| compound | symmetry | case | functional | remark | result |
|---|---|---|---|---|---|
| A15 Cr3Pt | - | - | r2SCAN+SOC | - | average DOS within approximately ±0.2 eV of the Fermi level 1.421 states/eV per atom |
| hexagonal AuCuGa2O4 | P-6m2 | at 8 GPa | MACE-MPA-0 (machine-learned potential) | without LO-TO splitting | maximum zone-center phonon frequency (no LO-TO splitting) 682 1/cm |